* Sr2Mo3O8 [C2/m]: DFT-r2SCAN ⟨dNN⟩ (Mo site, 6-fold coordination) 2.047 angstrom